Simulation summary

r2SCAN with HSE06 band edges gives the point defect Gd_Zn in Mg2ZnN2 (I4/mmm) (in equilibrium with the competing phases the host would decompose into) a formation energy for EF in the middle of the band gap of 3.22 eV.
r2SCAN with HSE06 band edges gives the point defect Se_P in MoFe2P12 (Pbcn) (8d: 0.09, 0.44, 0.36) (remark: further charges may be stable) a (+/0) donor level above the valence band of 0.62 eV and a (+/0) donor level below the conduction band of 0.02 eV.